Relaxed structures from a DFT study of these cases:
- In on Si's site with added H near the interface of SiO2 on Si0.75Ge0.25(001) strained to Si
- In on Si's site near the interface of SiO2 on Si0.75Ge0.25(001) strained to Si

They can include metastable forms and reference structures, such as a clean host or a free molecule. Learned potentials proposed many of the starting structures, and made any amorphous part.

A periodic cell (Ge20H7InO69Si112, charge -1, net moment 1 μB), relaxed in HSE06:
209
Lattice="10.8886 0 0 0 10.8886 0 0.5327 0.1803 30.2467" pbc="T T T"
O 2.822 8.178 0.156
O 8.333 2.699 0.255
Si 1.663 7.088 0.599
Si 3.934 9.304 0.636
Si 1.274 1.257 0.717
Si 4.394 4.122 0.659
Si 9.139 9.092 0.729
Si 7.248 1.566 0.766
Si 9.451 3.762 0.841
Si 7.454 7.362 0.752
Si 2.809 5.412 1.855
Si 0.09 8.188 1.944
Si 5.583 8.185 1.93
Si 2.815 0.012 1.967
Si 5.675 2.755 2.045
Si 8.32 5.506 1.95
Si 8.286 10.833 2.076
Si 0.056 2.595 2.178
Si 4.207 6.761 3.246
Si 4.211 1.38 3.303
Si 1.506 4.055 3.312
Si 9.701 6.786 3.344
Si 1.465 9.523 3.326
Si 7.002 4.127 3.374
Si 6.855 9.529 3.387
Si 9.614 1.252 3.496
Si 2.867 8.146 4.629
Si 2.878 2.733 4.686
Si 8.308 2.727 4.747
Ge 0.132 5.393 4.732
Ge 5.53 5.414 4.71
Si 8.299 8.156 4.674
Ge 0.119 10.788 4.814
Ge 5.503 10.886 4.761
Ge 1.521 1.362 6.112
Ge 6.931 1.378 6.144
Si 4.194 4.045 6.125
Si 9.656 4.032 6.136
Ge 1.531 6.807 6.099
Ge 6.946 6.798 6.096
Si 4.152 9.468 6.104
Si 9.61 9.435 6.154
Si 5.547 2.723 7.516
Si 11.009 2.695 7.498
Si 2.862 5.41 7.493
Si 8.289 5.385 7.476
Si 5.545 8.147 7.464
Si 11.001 8.121 7.502
Si 2.839 10.833 7.49
Si 8.291 10.837 7.497
Si 4.185 1.333 8.819
Si 9.64 1.331 8.84
Si 1.507 4.027 8.832
Si 9.633 6.748 8.822
Si 4.199 6.798 8.841
Si 6.92 9.468 8.828
Si 6.947 4.039 8.869
Si 1.477 9.484 8.855
Si 2.868 2.686 10.2
Si 8.302 2.666 10.23
Ge 5.549 5.408 10.227
Ge 10.977 5.351 10.19
Si 8.294 8.116 10.173
Si 2.864 8.162 10.219
Ge 5.52 10.827 10.186
Ge 10.988 10.849 10.242
Ge 1.545 1.334 11.65
Ge 6.901 1.286 11.619
Si 4.199 4.006 11.609
Si 9.656 3.985 11.621
Ge 1.48 6.762 11.555
Ge 6.961 6.778 11.634
Si 9.607 9.445 11.575
Si 4.171 9.532 11.649
Si 2.825 5.362 12.927
Si 10.982 8.121 12.892
Si 5.495 2.623 13.009
Si 11.049 2.686 13.015
Si 8.294 5.31 12.955
Si 5.566 8.202 12.962
Si 8.229 10.73 12.97
Si 2.881 10.879 13.12
Si 9.639 1.216 14.196
Si 6.965 3.917 14.24
Si 4.16 6.811 14.168
Si 1.438 9.397 14.25
Si 1.572 4.023 14.391
Si 4.191 1.401 14.537
Si 6.845 9.499 14.466
In 9.617 6.768 14.565
Ge 5.698 5.523 15.395
Si 8.403 2.609 15.592
Si 2.815 8.084 15.615
Si 10.909 10.686 15.556
H 6.782 6.524 15.777
Si 3.077 2.997 15.918
Ge 0.311 5.311 15.92
Ge 5.598 10.947 15.905
Si 8.139 8.26 15.978
O 1.086 0.79 16.317
Si 10.091 3.522 16.949
Si 4.329 4.649 17.041
Si 3.969 9.562 16.999
Si 7.367 1.214 17.145
Si 1.907 6.532 17.135
Si 9.401 9.78 17.11
Si 0.841 1.943 17.422
O 2.328 2.612 17.376
H 2.976 10.458 17.65
O 8.47 0.13 17.702
O 3.218 5.688 17.656
Ge 7.066 7.504 17.961
H 9.567 3.864 18.286
O 5.195 4.105 18.3
O 6.941 2.146 18.422
O 1.216 7.241 18.438
O 10.094 8.995 18.388
Si 5.24 8.695 18.716
O 0.448 1.218 18.82
Si 6.442 3.512 19.12
Si 10.753 7.731 19.162
O 7.639 4.604 19.285
O 9.739 6.456 19.287
O 5.656 10.086 19.503
Si 8.155 6.139 19.557
O 4.593 7.716 19.868
Si 10.993 1.326 20.383
O 5.885 3.144 20.584
O 11.167 8.266 20.638
O 9.399 1.277 20.739
O 0.709 2.728 20.886
Si 5.599 10.536 21.044
O 0.759 10.901 21.084
O 4.609 0.899 21.232
O 3.299 3.141 21.207
O 7.962 6.382 21.164
Si 4.732 2.485 21.489
Si 4.585 7.789 21.476
O 7.074 10.99 21.494
Si 10.978 9.527 21.622
O 1.626 5.094 21.673
Si 8.624 0.326 21.806
Si 1.82 3.47 21.778
O 9.385 9.787 21.818
O 3.084 7.409 21.931
O 5.029 9.289 21.922
O 5.595 6.734 22.163
Si 7.079 6.202 22.498
Si 2.352 6.164 22.641
O 5.198 2.718 23.02
O 7.047 4.649 22.972
O 0.76 9.205 23.048
O 8.72 0.995 23.271
O 1.579 2.904 23.269
O 3.495 5.313 23.41
O 1.326 6.734 23.743
O 7.665 7.079 23.726
Si 6.229 3.596 23.89
H 2.038 3.292 24.017
Si 0.661 8.121 24.228
O 10.024 7.808 24.57
Si 8.079 1.231 24.721
O 7.193 2.584 24.696
Si 3.932 5.156 24.942
O 5.373 4.444 24.973
Si 8.591 7.288 25.027
O 7.183 10.822 25.149
O 1.384 8.693 25.535
O 2.768 4.204 25.56
O 4.011 6.602 25.636
O 9.309 1.459 25.743
O 8.732 5.866 25.8
O 7.987 8.43 26.009
O 5.458 8.834 25.963
H 2.846 10.67 26.124
Si 6.881 9.598 26.175
O 0.745 2.699 26.376
Si 4.546 7.699 26.694
Si 2.163 9.502 26.69
Si 2.011 3.582 26.842
Si 10.144 2.25 26.865
O 9.355 3.629 27.215
Si 8.954 5.202 27.256
O 3.269 8.473 27.317
O 3.075 2.644 27.605
O 5.239 4.187 27.685
O 6.889 10.248 27.658
O 1.581 4.811 27.78
O 5.399 6.866 27.801
O 1.103 10.006 27.802
O 5.323 1.484 28.005
O 10.144 6.039 27.992
O 10.333 1.202 28.091
O 7.572 5.344 28.069
Si 4.522 2.855 28.282
Si 5.997 5.464 28.357
Si 6.12 0.274 28.74
Si 0.567 5.533 28.803
Si 10.998 10.787 28.805
O 9.898 9.747 29.393
O 1.391 6.723 29.512
H 7.705 7.311 29.565
O 5.092 10.218 29.554
O 7.2 0.972 29.701
O 4.369 3.155 29.862
O 10.939 4.44 29.861
H 2.352 2.351 29.962
O 5.755 5.376 29.96
O 0.898 0.358 30.13

A periodic cell (Ge20H7InO69Si112, charge -2), relaxed in HSE06:
209
Lattice="10.8886 0 0 0 10.8886 0 0.5327 0.1803 30.2467" pbc="T T T"
O 2.822 8.183 0.154
O 8.331 2.702 0.254
Si 1.664 7.092 0.603
Si 3.936 9.308 0.638
Si 1.278 1.261 0.722
Si 4.397 4.124 0.66
Si 9.144 9.096 0.739
Si 7.248 1.566 0.77
Si 9.445 3.766 0.849
Si 7.456 7.368 0.761
Si 2.81 5.415 1.857
Si 5.582 8.19 1.937
Si 2.817 0.016 1.972
Si 5.677 2.758 2.049
Si 8.319 5.51 1.96
Si 0.094 8.191 1.952
Si 8.287 10.838 2.083
Si 0.051 2.595 2.182
Si 4.211 1.386 3.31
Si 1.503 4.059 3.315
Si 4.204 6.767 3.253
Si 1.465 9.529 3.336
Si 7 4.132 3.384
Si 9.701 6.791 3.352
Si 6.854 9.536 3.394
Si 9.611 1.257 3.507
Si 2.866 8.153 4.642
Si 2.876 2.739 4.691
Ge 0.134 5.399 4.741
Ge 5.528 5.423 4.72
Si 8.298 8.163 4.681
Si 8.307 2.734 4.76
Ge 0.118 10.795 4.825
Ge 5.505 10.894 4.771
Ge 1.519 1.372 6.122
Si 9.655 4.042 6.149
Si 4.189 4.053 6.133
Ge 1.529 6.815 6.114
Ge 6.944 6.81 6.106
Si 4.152 9.479 6.117
Ge 6.929 1.387 6.16
Si 9.606 9.442 6.165
Si 5.543 2.735 7.528
Si 11.01 2.708 7.511
Si 2.864 5.419 7.507
Si 8.287 5.399 7.487
Si 10.996 8.129 7.517
Si 5.547 8.16 7.479
Si 2.839 10.847 7.503
Si 8.29 10.844 7.512
Si 4.182 1.348 8.837
Si 9.638 1.344 8.849
Si 1.507 4.04 8.85
Si 9.624 6.761 8.841
Si 6.943 4.055 8.879
Si 4.204 6.807 8.853
Si 1.476 9.495 8.864
Si 6.916 9.482 8.852
Si 2.873 2.706 10.224
Si 8.297 2.681 10.237
Ge 5.555 5.427 10.249
Ge 10.97 5.36 10.207
Si 8.284 8.124 10.201
Si 2.866 8.174 10.225
Ge 5.517 10.846 10.213
Ge 10.989 10.863 10.25
Ge 6.896 1.324 11.641
Si 4.204 4.031 11.638
Si 9.645 3.994 11.638
Ge 1.485 6.773 11.561
Si 9.606 9.464 11.586
Ge 1.545 1.346 11.661
Ge 6.957 6.788 11.68
Si 4.169 9.534 11.668
Si 2.83 5.396 12.95
Si 10.994 8.141 12.891
Si 11.042 2.693 13.024
Si 8.303 5.316 12.99
Si 5.547 8.211 12.999
Si 8.225 10.757 12.975
Si 5.518 2.674 13.052
Si 2.88 10.892 13.131
Si 9.635 1.228 14.213
Si 4.14 6.831 14.226
Si 6.962 3.973 14.319
Si 1.426 9.422 14.264
Si 1.574 4.034 14.383
Si 4.198 1.419 14.535
Si 6.859 9.514 14.47
In 9.623 6.817 14.577
H 6.904 6.752 14.99
Ge 5.818 5.713 15.528
Si 8.402 2.622 15.605
Si 2.804 8.132 15.641
Si 10.873 10.676 15.572
Si 3.096 3.026 15.9
Ge 0.315 5.325 15.907
Ge 5.597 10.955 15.901
Si 8.088 8.239 15.997
O 1.063 0.765 16.343
Si 10.1 3.537 16.946
Si 4.361 4.695 17.019
Si 4.003 9.566 17.042
Si 7.36 1.215 17.145
Si 1.907 6.546 17.133
Si 9.352 9.753 17.12
O 2.339 2.614 17.347
Si 0.849 1.953 17.412
O 3.223 5.704 17.646
O 8.462 0.136 17.71
Ge 6.859 7.136 17.713
H 3.032 10.475 17.713
H 9.589 3.883 18.288
O 5.195 4.107 18.285
O 6.912 2.123 18.431
O 1.185 7.217 18.442
O 10.087 9.007 18.402
Si 5.337 8.594 18.673
O 0.468 1.254 18.83
Si 6.431 3.503 19.114
Si 10.716 7.716 19.151
O 7.652 4.546 19.339
O 9.682 6.465 19.265
Si 8.086 6.136 19.496
O 5.814 9.963 19.499
O 4.607 7.68 19.851
Si 10.975 1.308 20.38
O 5.838 3.142 20.571
O 11.144 8.229 20.639
O 9.379 1.24 20.724
O 0.662 2.699 20.946
Si 5.627 10.482 21.003
O 4.623 0.849 21.127
O 7.91 6.397 21.124
O 0.739 10.872 21.068
O 3.263 3.061 21.235
Si 4.574 7.767 21.449
Si 4.717 2.424 21.457
O 7.059 10.98 21.55
Si 10.962 9.497 21.606
O 1.621 5.058 21.671
Si 8.619 0.299 21.807
Si 1.797 3.435 21.804
O 9.371 9.757 21.822
O 3.068 7.385 21.903
O 5.007 9.27 21.9
O 5.562 6.721 22.187
Si 7.056 6.183 22.463
Si 2.346 6.143 22.621
O 7.017 4.624 22.935
O 5.201 2.639 22.993
O 0.752 9.189 23.037
O 8.756 0.971 23.273
O 1.559 2.906 23.313
O 3.484 5.292 23.399
O 1.324 6.716 23.731
O 7.66 7.036 23.71
Si 6.216 3.554 23.845
H 2.034 3.31 24.042
Si 0.652 8.1 24.209
O 10.016 7.783 24.556
Si 8.093 1.222 24.707
O 7.201 2.569 24.664
O 5.357 4.386 24.943
Si 3.938 5.138 24.923
Si 8.581 7.264 25.004
O 7.197 10.816 25.152
O 1.368 8.671 25.525
O 2.765 4.218 25.571
O 4.05 6.586 25.613
O 9.312 1.463 25.743
O 8.729 5.85 25.797
O 7.978 8.409 25.989
O 5.455 8.84 25.967
H 2.839 10.643 26.11
Si 6.887 9.59 26.17
O 0.75 2.701 26.388
Si 4.553 7.687 26.68
Si 2.153 9.476 26.675
Si 2.019 3.583 26.85
Si 10.148 2.247 26.867
O 9.359 3.624 27.224
Si 8.96 5.198 27.255
O 3.261 8.443 27.296
O 3.089 2.64 27.601
O 5.255 4.183 27.68
O 6.899 10.237 27.656
O 1.593 4.801 27.804
O 5.405 6.862 27.795
O 1.101 9.987 27.794
O 5.336 1.48 28.002
O 10.155 6.036 27.981
O 10.34 1.192 28.087
O 7.582 5.347 28.076
Si 4.537 2.852 28.278
Si 6.005 5.463 28.356
Si 6.13 0.267 28.738
Si 0.57 5.535 28.809
Si 11.009 10.78 28.803
O 9.908 9.748 29.402
O 1.389 6.73 29.514
H 7.709 7.319 29.573
O 5.096 10.216 29.551
O 7.207 0.966 29.702
O 4.381 3.156 29.856
O 10.931 4.45 29.868
H 2.358 2.366 29.978
O 5.756 5.378 29.957
O 0.924 0.359 30.114

A periodic cell (Ge20H7InO69Si112, charge -2), relaxed in HSE06:
209
Lattice="10.8886 0 0 0 10.8886 0 0.5327 0.1803 30.2467" pbc="T T T"
O 2.826 8.193 0.155
O 8.332 2.711 0.256
Si 1.667 7.102 0.604
Si 3.942 9.317 0.642
Si 1.287 1.28 0.721
Si 4.408 4.132 0.654
Si 7.254 1.571 0.772
Si 9.442 3.781 0.848
Si 7.464 7.386 0.774
Si 9.155 9.113 0.755
Si 2.821 5.426 1.86
Si 5.589 8.207 1.95
Si 2.826 0.033 1.974
Si 8.324 5.526 1.971
Si 0.106 8.206 1.964
Si 5.686 2.774 2.054
Si 8.296 10.855 2.098
Si 0.054 2.611 2.18
Si 4.218 1.405 3.318
Si 1.51 4.074 3.32
Si 4.213 6.783 3.268
Si 1.477 9.55 3.347
Si 7.005 4.152 3.398
Si 9.708 6.808 3.363
Si 6.861 9.554 3.409
Si 9.62 1.281 3.521
Si 2.887 2.761 4.704
Ge 5.542 5.449 4.746
Si 2.878 8.176 4.657
Si 8.31 8.184 4.695
Ge 5.514 0.03 4.783
Si 8.317 2.759 4.777
Ge 0.144 5.419 4.75
Ge 0.134 10.822 4.841
Ge 1.535 1.398 6.147
Ge 1.537 6.837 6.124
Ge 6.964 6.842 6.136
Si 4.164 9.506 6.137
Ge 6.936 1.413 6.175
Si 4.198 4.076 6.153
Si 9.668 4.067 6.168
Si 9.618 9.467 6.179
Si 0.14 2.742 7.534
Si 2.87 5.446 7.524
Si 8.309 5.425 7.517
Si 5.566 8.203 7.508
Si 11.008 8.153 7.531
Si 2.86 10.876 7.534
Si 8.303 10.875 7.525
Si 5.554 2.76 7.551
Si 4.197 1.383 8.88
Si 9.649 1.376 8.862
Si 1.526 4.069 8.886
Si 6.954 4.083 8.903
Si 4.218 6.835 8.861
Si 9.654 6.785 8.876
Si 1.487 9.517 8.881
Si 6.927 9.54 8.889
Si 2.89 8.201 10.238
Si 8.296 8.157 10.211
Si 8.309 2.707 10.258
Si 2.901 2.753 10.275
Ge 5.539 5.437 10.265
Ge 11.007 5.394 10.264
Ge 5.557 10.928 10.281
Ge 11.003 10.897 10.259
Ge 1.557 6.794 11.618
Si 9.618 9.5 11.59
Ge 1.557 1.373 11.681
Ge 6.891 1.454 11.743
Si 4.258 4.038 11.722
Si 9.647 4.02 11.664
Ge 6.946 6.815 11.664
Si 4.176 9.581 11.675
Si 11.051 8.206 12.875
Si 11.046 2.712 13.045
Si 2.902 5.41 13.043
Si 8.315 5.392 12.968
Si 5.551 8.238 12.993
Si 8.229 10.802 12.966
Si 2.92 10.947 13.157
Si 5.692 2.938 13.251
Si 9.641 1.233 14.228
Si 4.207 6.904 14.338
Si 1.463 9.457 14.271
Si 1.588 4.021 14.422
Si 6.852 9.551 14.437
Si 4.277 1.495 14.5
In 9.699 6.839 14.521
Si 7.302 4.392 14.8
Si 10.884 10.681 15.569
Si 8.448 2.562 15.7
Si 2.754 8.13 15.693
H 8.227 5.154 15.833
Ge 5.692 5.809 15.822
Si 3.077 2.949 15.92
Ge 11.162 5.286 15.91
Si 8.142 8.273 15.89
Ge 5.57 10.952 15.888
O 1.073 0.758 16.343
Si 10.137 3.489 17.023
Si 3.929 9.619 17.047
Si 4.202 4.615 17.078
Si 9.356 9.756 17.103
Si 7.329 1.148 17.156
Si 1.83 6.502 17.158
O 2.387 2.515 17.404
Si 0.876 1.912 17.453
Ge 6.825 7.205 17.54
O 8.407 10.947 17.748
O 3.073 5.61 17.752
H 2.999 10.534 17.758
O 5.047 3.988 18.328
O 6.819 2.025 18.443
H 9.678 3.839 18.385
O 10.008 8.975 18.406
O 1.103 7.195 18.453
Si 5.259 8.589 18.623
O 0.464 1.157 18.837
Si 6.336 3.418 19.085
Si 10.625 7.675 19.14
O 7.559 4.485 19.175
O 9.565 6.438 19.186
Si 7.982 6.054 19.353
O 5.863 9.878 19.483
O 4.634 7.61 19.806
Si 10.962 1.224 20.381
O 5.842 3.118 20.591
O 9.363 1.166 20.717
O 11.027 8.144 20.65
O 0.658 2.606 20.96
O 7.738 6.354 20.965
Si 5.621 10.429 20.974
O 4.633 0.81 21.072
O 0.714 10.779 21.061
O 3.255 3.002 21.246
Si 4.534 7.719 21.406
Si 4.716 2.376 21.455
Si 10.921 9.423 21.618
O 7.041 10.909 21.562
O 1.589 4.981 21.672
Si 8.598 0.253 21.82
Si 1.785 3.361 21.812
O 3.023 7.313 21.824
O 4.936 9.233 21.845
O 9.344 9.709 21.88
O 5.512 6.708 22.2
Si 7.011 6.147 22.387
Si 2.323 6.085 22.593
O 6.984 4.593 22.874
O 5.203 2.576 22.993
O 0.758 9.121 23.025
O 8.733 0.968 23.263
O 1.559 2.842 23.326
O 3.476 5.259 23.374
O 7.7 6.987 23.601
O 1.323 6.663 23.72
Si 6.207 3.532 23.82
H 2.027 3.264 24.05
Si 0.65 8.044 24.206
O 10.011 7.735 24.537
Si 8.091 1.227 24.705
O 7.211 2.581 24.656
O 5.352 4.375 24.91
Si 3.934 5.131 24.901
Si 8.559 7.231 24.942
O 7.186 10.829 25.154
O 1.351 8.618 25.526
O 2.765 4.223 25.57
O 4.059 6.585 25.576
O 9.323 1.465 25.726
O 8.687 5.833 25.767
O 7.939 8.39 25.901
O 5.432 8.853 25.963
H 2.818 10.603 26.078
Si 6.876 9.586 26.152
O 0.759 2.708 26.397
Si 4.546 7.679 26.662
Si 2.136 9.444 26.665
Si 10.152 2.249 26.859
Si 2.033 3.585 26.857
O 9.353 3.623 27.204
Si 8.96 5.199 27.229
O 3.247 8.415 27.287
O 3.111 2.64 27.593
O 6.913 10.216 27.649
O 5.286 4.172 27.667
O 1.616 4.8 27.821
O 5.408 6.851 27.767
O 1.089 9.974 27.778
O 10.177 6.036 27.924
O 5.357 1.469 27.997
O 10.338 1.19 28.075
O 7.6 5.363 28.076
Si 4.561 2.846 28.271
Si 6.019 5.462 28.345
Si 6.149 0.255 28.735
Si 0.571 5.546 28.797
Si 11.017 10.785 28.796
O 9.919 9.764 29.416
O 1.381 6.741 29.516
O 5.111 10.209 29.548
H 7.718 7.337 29.584
O 7.221 0.958 29.704
O 4.407 3.156 29.849
O 10.904 4.473 29.852
O 5.76 5.387 29.943
H 2.371 2.403 29.994
O 0.958 0.379 30.084
